Simulation summary

DFT-r2SCAN predicts that diffusion of the Si vacancy along the coincidence interface of Si-terminated CoSi2(111) with Si-terminated 3C-SiC(111) (domain-matched at 9:13 surface unit cells, 13.9° twist, SiC carrying strains of 1.5% and 1.5%) (remark: this method missed its lab check; an idealized interface) has a segregation energy relative to the same defect in bulk CoSi2 (negative = favourable) of -0.82 eV.